Calculated properties

Ag2CdSiSe3Te (Cm, no. 8), Cu at the Cd position, 1/4 substitution by HSE06 (remark: doubtful: it includes the strain energy of another functional's geometry) → substitutional energy 1.45 eV
GaAl4N2P3 (I-4m2, no. 119), Pb at the Al position (site 1 of 2), 1/20 substitution by SOGGA → theoretical energy gap between occupied and unoccupied states 0.000 eV
LuY2Fe6Co3 (R-3m, no. 166) by r2SCAN → magnetization M 1.48 μB per atom
Sr3YZn4 (P4/mmm, no. 123), neutral missing Zn atom (8-fold site), 32 atoms per supercell by r2SCAN → average outward breathing displacement of the defect's nearest neighbours 0.026 Å, largest displacement of a host atom 0.062 Å